| crystal | theory | remark | result |
|---|---|---|---|
| W interstitial defect inside an unsupported 2H-WS₂ monolayer with 4% in-plane biaxial tensile strain | HSE | not checked against measurements | neutral-state formation energy with body-centred cubic tungsten as the reference phase 4.40 eV; formation energy at q = 0 under tungsten-rich conditions 4.40 eV; formation energy at q = 0 under sulfur-rich conditions 6.98 eV |
| substitutional CN on the Te site in a freestanding 2H-MoTe₂ monolayer | rev-vdW-DF2 | a lower bound, as the guest's own compounds aren't counted; not checked against measurements | formation energy of the defect in its neutral state, Mo-rich, with C from graphite and N from N₂ gas 1.99 eV; formation energy of the defect in its neutral state, Te-rich, with C from graphite and N from N₂ gas 2.26 eV |
| (O₂)_S defect in isolated 1L 1T-HfS₂ | rev-vdW-DF2 | a lower bound, as the guest's own compounds aren't counted; not checked against measurements | E_f (q = 0, Hf-rich, μ_O from O₂ gas) -6.18 eV; E_f (q = 0, S-rich, μ_O from O₂ gas) -3.82 eV |
| substitutional defect Ni_Pt in an unsupported 1T-PtSe₂ sheet one monolayer thick | HSE | a hybrid suits the metal reservoir poorly; a lower bound, as the guest's own compounds aren't counted; not checked against measurements | neutral defect formation energy (Pt-rich, Ni from fcc Ni) 0.91 eV; neutral defect formation energy (Se-rich, Ni from fcc Ni) -0.64 eV |
| substitutional S on the Se site in freestanding InSe monolayer | rev-vdW-DF2 | a lower bound, as the guest's own compounds aren't counted; not checked against measurements | formation enthalpy of the neutral defect, ΔH_f(q = 0), In-rich, S chemical potential set by α-S -0.99 eV; formation enthalpy of the neutral defect, ΔH_f(q = 0), Se-rich, S chemical potential set by α-S -0.10 eV |
| substitutional F on the S site in freestanding GaS monolayer | r²SCAN+rVV10 | a lower bound, as the guest's own compounds aren't counted; not checked against measurements | E_f (q = 0, Ga-rich, μ_F from F₂ gas) -2.14 eV; E_f (q = 0, S-rich, μ_F from F₂ gas) -0.67 eV |
| free-standing hexagonal BN monolayer with one B atom replaced by Cr | rev-vdW-DF2 | depends on the cell's size; a lower bound, as the guest's own compounds aren't counted; not checked against measurements | formation energy of the neutral defect under B-rich conditions, with μ_Cr referenced to bcc Cr 4.98 eV; formation energy of the neutral defect under N-rich conditions, with μ_Cr referenced to bcc Cr 2.44 eV |
| Ru on W's site in free-standing monolayer 2H-WSe2 | HSE | a hybrid suits the metal reservoir poorly; a lower bound, as the guest's own compounds aren't counted; not checked against measurements | zero-charge defect formation energy, tungsten-rich growth conditions, bulk hcp Ru as reference phase 1.83 eV; zero-charge defect formation energy, selenium-rich growth conditions, bulk hcp Ru as reference phase -0.11 eV |
| substitutional O on the Se site in freestanding GaSe monolayer | r²SCAN+rVV10 | a lower bound, as the guest's own compounds aren't counted; not checked against measurements | E_f (q = 0, Ga-rich, μ_O from O₂ gas) -2.65 eV; E_f (q = 0, Se-rich, μ_O from O₂ gas) -1.39 eV |
| complex of C_S and an adjacent in-plane V_S in a free-standing 2H-phase MoS₂ monolayer | rev-vdW-DF2 | a lower bound, as the guest's own compounds aren't counted; not checked against measurements | zero-charge formation energy under molybdenum-rich conditions, with carbon from graphite 3.93 eV; zero-charge formation energy under sulfur-rich conditions, with carbon from graphite 6.61 eV |
| substitutional defect B_Se in an unsupported 2H-MoSe₂ sheet one monolayer thick | HSE | not checked against measurements | formation energy when neutral (from α-B and solid Se) 3.48 eV |
| substitutional defect Si_S in an unsupported 1T-SnS₂ sheet one monolayer thick | HSE | the same atoms are lower as another defect; a lower bound, as the guest's own compounds aren't counted; not checked against measurements | E_f (q = 0, Sn-rich, μ_Si = μ(diamond-structure Si)) 2.58 eV; E_f (q = 0, S-rich, μ_Si = μ(diamond-structure Si)) 3.26 eV |
| an adatom of Au on free-standing monolayer 1T-ZrS2 | r²SCAN+rVV10 | depends on the cell's size; not checked against measurements | neutral defect formation energy referenced to fcc Au 2.08 eV |
| C at the S site of a free-standing 2H-phase Janus WSSe monolayer | HSE | not checked against measurements | formation energy when neutral (from graphite and α-S) 3.93 eV |
| gold adatom defect on an unsupported buckled honeycomb arsenic monolayer | rev-vdW-DF2 | not checked against measurements | neutral defect formation energy referenced to fcc Au 1.72 eV |
| vacancy of S in free-standing monolayer PdS2 (pentagonal) | HSE | a hybrid suits the metal reservoir poorly; not checked against measurements | E_form of the neutral defect relative to bulk α-S 2.28 eV; formation energy at q = 0 under sulfur-rich conditions 2.28 eV; formation energy at q = 0 under palladium-rich conditions 1.64 eV |
| substitutional defect Cr_Zr in an unsupported 1T-ZrSe₂ sheet one monolayer thick | HSE | depends on the cell's size; a hybrid suits the metal reservoir poorly; a lower bound, as the guest's own compounds aren't counted; not checked against measurements | formation energy of the neutral defect under Zr-rich conditions, with μ_Cr referenced to bcc Cr 3.19 eV; formation energy of the neutral defect under Se-rich conditions, with μ_Cr referenced to bcc Cr -1.51 eV |